[r²SCAN] Pt5La2Ge [Cm, No. 8]: germanium electric field gradient (Vzz) = 6.10 ×10²¹ V/m², asymmetry parameter of the electric field gradient at Ge = 0.91, magnitude of e²qQ/h at the Ge site = 28.9 MHz, highest Ge NQR frequency = 4.48 MHz
[r²SCAN] Sc3P2Te [P-3m1, No. 164]: phosphorus electric field gradient (Vzz) = 0.34 ×10²¹ V/m², asymmetry parameter of the electric field gradient at P = 0.00, tellurium electric field gradient (Vzz) = 6.29 ×10²¹ V/m², asymmetry parameter of the electric field gradient at Te = 0.00
[r²SCAN+rVV10] CuBi2TlS4 [Cmcm, No. 63]: thallium electric field gradient (Vzz) = 6.36 ×10²¹ V/m², asymmetry parameter of the electric field gradient at Tl = 0.12, bismuth electric field gradient (Vzz) = -7.41 ×10²¹ V/m², asymmetry parameter of the electric field gradient at Bi = 0.48, magnitude of e²qQ/h at the Bi site = 75.6 MHz, highest Bi NQR frequency = 12.4 MHz
[r²SCAN+U] NaFeCmWO6 [P21]: sodium electric field gradient (Vzz) = -0.73 ×10²¹ V/m², asymmetry parameter of the electric field gradient at Na = 0.53, magnitude of e²qQ/h at the Na site = 1.83 MHz, highest Na NQR frequency = 0.959 MHz, iron electric field gradient (Vzz) = 17.5 ×10²¹ V/m², asymmetry parameter of the electric field gradient at Fe = 0.03